Simulation summary

We ran LAK on r2SCAN geometries on an H atom (of a hydroxyl; nearest O at 0.983 and 1.77 Å; its O has Zn at 1.96 Å (which has 4 O), In at 2.17 Å (6 O)) at interstitial H (charge +1; as a hydroxyl; nearest metals Zn at 2.3 Å, Ga at 2.4 Å, In at 2.5 Å, In at 2.8 Å and Zn at 3.0 Å) in amorphous InGaZnO4 (cooled at 3 K/ps) (remark: such values missed their lab check, which had only other elements; a learned potential made the glass; includes a lasting rearrangement of the glass) and found that its ²H NMR quadrupolar coupling parameter C_Q is 0.232 MHz and its η$_{Q}$ is 0.07.